Calculated properties

According to r2SCAN, P substituting for C at an a-type threading edge dislocation (TED) in hexagonal SiC (space group P63mc, No. 186) (4H polytype, b = 1/3⟨11-20⟩, line direction [0001], slip plane (1-100), lowest-energy core found, defect spacing 10.1 Å along the line) has a dNN(P) at the dislocation core, q = 0 of 2.22 Å, a Löwdin Q(P), core site, charge state 0 of -0.05 e, a local magnetic moment of P at the dislocation core, charge state 0 (Hirshfeld partitioning) of 0.06 Bohr magnetons, a core-centre distance of the minimum-energy site, charge 0 of 0.7 Å and an excess Voronoi volume, in the undecorated dislocation core, of the lowest-energy site for defect charge 0 of 35.0 %.